DFT results

Task: estimate the r²SCAN ΔSCF on r²SCAN+rVV10 geometries result for a surface Hf atom (bonded to 6 O, and to F of the adsorbate; 1.4 Å below the adsorbate-free surface's top heavy atom) beside intact adsorbed hexafluoroacetylacetone (enol) on am-HfO₂ with a surface OH concentration of 6.7 per nm² (at a coverage of 0.84/nm²) (remark: its lab check passed, but had no case like this; one small patch, and a learned potential made the glass; its calibration, in a metal, may not carry over; at best metastable, as a reacted form is lower; a bond of the surface opens; less sure for a transition metal in a compound).
Answer: Hf 4f7/2 XPS binding energy referred to the vacuum level of the surface before adsorption and calibrated to a single measured peak 21.44 eV